rVV10 run on HfTaS2Se2 (Cm) finished: density of states N(E) averaged over approximately EF ± 0.2 eV = 0.383 states/eV per atom